We ran PBEsol on a (001)-oriented surface of Ag1 Mg2 (I4/mmm) (10.1 Å thin film) and found that its work function is 3.44 eV.
When the neutral Ga vacancy in Ga2 S2 Te1 (I4₁md) (supercell size: 30 atoms, reference: pure elements) is calculated with PET-OMat-S (machine-learned potential), the formation energy is 2.53 eV.
When a (010)-oriented surface of Lu2 Se3 (Immm) (5.5 Å thin film) is calculated with r2SCAN, the calculated band gap is 2.31 eV.
We ran PBE on Ge3 Si2 Sn1 (Cm) and found that its lattice constant a is 7.096 Å, its lattice constant b is 12.31 Å and its lattice constant c is 7.107 Å.
When an atomically thin sheet of Mo2 S3 Se1 (C2/m) (1L) is calculated with LDA, the cleavage energy is 0.32 J/m2.
We ran PBEsol on AgAl4 (P-6m2) and found that its density of states within about 0.4 eV of the Fermi level is 0.374 states/eV per atom.
When the neutral P vacancy in Al1 Ga1 N1 P1 (Pmm2) (supercell size: 32 atoms, reference: pure elements) is calculated with PET-MAD-S 1.6 (machine-learned potential), the formation energy is 1.35 eV.
When Au1 Ni1 Pd1 Pt1 (Cm) is calculated with PBE, the formation energy is 0.06 eV/atom.